Computed values

Ti$_3$In$_2$ in R-3m, #166, (10-11) surface, film 3.9 angstroms in thickness by DFT (PBEsol) → average DOS within approximately ±0.2 eV of the Fermi level 1.276 states/eV per atom, spin polarisation in the vicinity of the Fermi level -16.64 %, maximum spin magnetic moment on a single atom 0.913 μB
Co$_3$Ag$_3$Cu in R3m, #160, (11-20) surface, film 6.7 angstroms in thickness by r2SCAN meta-GGA → average DOS within approximately ±0.2 eV of the Fermi level 0.513 states/eV per atom, spin polarisation in the vicinity of the Fermi level -38.98 %, maximum spin magnetic moment on a single atom 2.130 μB
FePt5Zn4 in P4/mmm, (110) surface, 7.9 Å film by HSE06 hybrid DFT → average DOS within approximately ±0.2 eV of the Fermi level 0.220 states/eV per atom, spin polarisation in the vicinity of the Fermi level -4.43 %, maximum spin magnetic moment on a single atom 3.542 μB
ZrTaSi in I4/mmm, #139, (001) surface, film 7.3 angstroms in thickness by r2SCAN meta-GGA (remark: doubtful) → average DOS within approximately ±0.2 eV of the Fermi level 0.542 states/eV per atom
VAgAl$_2$ in P4/mmm, #123 by DFT (PBEsol) → average DOS within approximately ±0.2 eV of the Fermi level 0.408 states/eV per atom, ⟨v$_F$⟩ 4.142 10⁵ m/s, Voigt–Reuss–Hill shear modulus 57.30 GPa, Young's modulus (Voigt–Reuss–Hill average) 149.9 GPa, elastic tensor component C$_{11}$ 273.6 GPa, elastic tensor component C$_{12}$ 35.50 GPa
CaScBi2 in R-3m by r2SCAN meta-GGA → average DOS within approximately ±0.2 eV of the Fermi level 0.476 states/eV per atom, ⟨v$_F$⟩ 4.729 10⁵ m/s
TaPd$_5$Zn$_4$ in P4/mmm, #123, (110) surface, film 8.0 angstroms in thickness by vdW-DF2 → average DOS within approximately ±0.2 eV of the Fermi level 0.533 states/eV per atom
Sr$_2$Au$_3$Ga$_6$ in P-62m, #189, (10-10) surface, film 6.8 angstroms in thickness by HSE06 hybrid DFT → average DOS within approximately ±0.2 eV of the Fermi level 0.319 states/eV per atom
La$_2$NiCuO$_6$ in R-3, #148, (11-20) surface, film 8.2 angstroms in thickness by r2SCAN meta-GGA → average DOS within approximately ±0.2 eV of the Fermi level 0.234 states/eV per atom
Y$_3$GaSe$_2$ in Immm, #71, (010) surface, film 5.7 angstroms in thickness by HSEsol → average DOS within approximately ±0.2 eV of the Fermi level 0.270 states/eV per atom
Y$_2$RhGa$_3$ in P6$_3$/mmc, #194, (10-10) surface, film 4.7 angstroms in thickness by vdW-DF2 → average DOS within approximately ±0.2 eV of the Fermi level 1.038 states/eV per atom
GaAl$_2$C in P6$_3$/mmc, #194, (10-10) surface, film 10.6 angstroms in thickness by DFT (PBEsol) → average DOS within approximately ±0.2 eV of the Fermi level 0.186 states/eV per atom